DFT results

formula  space group  functional  remark  magnetization M [μ_B/atom]
SrPaTaO6  P-6c2  r2SCAN  -  0.00
Lu$_{2}$O$_{6}$W  #136  PBE  -  0.00
Cu$_{2}$Hg$_{2}$Mg$_{3}$Zr  #99  r2SCAN  -  0.00
FeCo2B  Pnma  PBE  -  1.17
Mn$_{2}$O$_{3}$Zn  #44  r2SCAN  -  0.00
Rb2Tl8S5  C2/m  r²SCAN+rVV10  -  0.00
BiO$_{2}$Y$_{2}$  #139  PBE  -  0.00
Be$_{4}$Mg$_{3}$N$_{6}$Ti$_{2}$  #139  r2SCAN  -  0.00
Br$_{3}$Gd$_{5}$O$_{10}$Se$_{2}$  #12  r²SCAN+rVV10  the magnetic order is undecided  0.00
LiN$_{4}$Ta$_{3}$  #58  r2SCAN  -  0.00
NaCaAlF6  P321  PBE0  -  0.00
Tl2AgCuTe2  Pmn2_1  r2SCAN  -  0.00